Calculated properties

| Compound | Method | Barrier height Φ_Bn [eV] |
|---|---|---|
| In2O3(110) (bixbyite structure)/W(110) interface | r2SCAN+rVV10 with HSE06 band edges | -0.391 |